Simulation summary

We ran PBEsol on HSE06 geometries on Ba on Hf's site next to a vacancy of O in monoclinic HfO2 (P21/c) (charge -3, spin 1/2, on the O site with 3 Hf at a mean 2.08 Å, about C1 symmetry, nucleus: Hf with 7 O at 2.05 to 2.24 Å, 3.49 Å from the atom with the most spin) and found that its net spin on the atom (in its Voronoi cell) is 0.005 electrons.